Calculated properties

trigonal CaCd5P4 in P-3m1 (on the lattice of CaMg5P4) was studied in DFT-PBEsol, where its near-Fermi-level density of states (DOS, window half-width ≈ 0.2 eV) equals 0.092 states/eV per atom.
RuCu3Al4 in Cmmm was studied in DFT-r2SCAN, where its near-Fermi-level density of states (DOS, window half-width ≈ 0.2 eV) equals 0.313 states/eV per atom.